Calculated properties

compound  symmetry  method  remark  result
MnIr7  Fm-3m  PBEsol  not the ground state  softest optical mode frequency at q = 0 (negative if unstable) 91.61 cm⁻¹
K6OTe2  Fm-3m, no. 225  r2SCAN+D3(BJ)-ATM  -  softest optical mode frequency at q = 0 (negative if unstable) 47.19 cm⁻¹; relative permittivity εr (electronic contribution, averaged over directions) 3.808; orientationally averaged refractive index in the long-wavelength limit 1.952; optical birefringence (extraordinary minus ordinary) 0.000